Calculated properties

With Stillinger-Weber (force field), we obtain for trigonal CdZn₅S₃Se₃ [No. 156] (remark: without LO-TO splitting) a highest Γ-point phonon frequency of 439 cm⁻¹.

Calculations on monoclinic AlAsO₄ [No. 4] with HSE06 hybrid DFT (remark: without LO-TO splitting) yield a highest Γ-point phonon frequency of 1119 cm⁻¹.